Computed values

According to DFT (r2SCAN), Ni8ScZr3 (space group R3m) has a wavelength at the reflectance minimum of 450 nm and a minimum reflectance of the dip of 53 %. At the DFT (r2SCAN) level, In4Pd4Y3 (space group Immm) shows a wavelength at the reflectance minimum of 560 nm and a minimum reflectance of the dip of 49 %.